First-principles data

RuPt in P4/nmm, neutral Ru vacancy, 36-atom cell, Ru-rich by r²SCAN (remark: doubtful) -> E_f 2.18 eV
Hg2Zn5S4Se3 in Cm, neutral Hg vacancy (next to 1 S and 3 Se), 42-atom cell, from the pure elements by N12 (remark: doubtful: it includes the strain energy of another functional's geometry) -> E_f 1.20 eV